Simulation summary

[HSE06+D3(BJ)] HfZrV2S8 (C2/m), sheet, 1 layer (remark: doubtful: the cells may differ in a second way, such as a distortion that only some of them made, so their differences needn't come from the stated change): theoretical band gap = 0.41 eV
[HSE06+D3(BJ)] Mo1 Ta1 Te4 (Pmn21, orthorhombic), sheet, 1 layer thick: theoretical band gap = 0.00 eV
[HSE06] Ge3 Si3 Ta2 W1(001) surface (C2, monoclinic), t_film = 13.2 Å: theoretical band gap = 0.00 eV
[EV93] Ag2 Pd3 Pt1(001) surface (P21/m, monoclinic), t_film = 8.4 Å: theoretical band gap = 0.00 eV
[HSE06] NH4At (P-43m), (110) surface, 15.4 Å film: theoretical band gap = 3.17 eV
[HSE06] Ag3AuS2 (Ibam), (010) surface, 12.7 Å film: theoretical band gap = 2.10 eV
[PBEsol] Ru1 Sc2 Zn2(110) surface (I4/mmm, tetragonal), t_film = 6.8 Å: theoretical band gap = 0.00 eV
[HSE06] As1 Ga1 Mg1(001) surface (C2, monoclinic), t_film = 15.0 Å: theoretical band gap = 0.00 eV
[HISS] Ca2Zn3Ge (Pmc21), (110) surface, 11.4 Å film: theoretical band gap = 0.00 eV
[HSE06] pyrite-type RhO2(001) surface, t_film = 14.4 Å: theoretical band gap = 0.00 eV
[TASK] Sn3Ge5Se8 (Cm): theoretical band gap = 1.44 eV
[HSE06] Ni1 Rh5, (110) film, ~8 Å thick ({100} of the parent cubic lattice): theoretical band gap = 0.00 eV
[r2SCAN+D3(BJ)-ATM] Mo5 Nb6 Ru1(001) surface (Immm, orthorhombic), t_film = 20.3 Å: theoretical band gap = 0.00 eV
[r2SCAN] Ca2 Ga6 Y1 (P6/mmm, hexagonal): theoretical band gap = 0.00 eV
[HSE06] Ga1 Nb1 Pd1 (I4mm, tetragonal): theoretical band gap = 0.00 eV
[HSE06] Fe5Ir (P4/mmm): theoretical band gap = 0.00 eV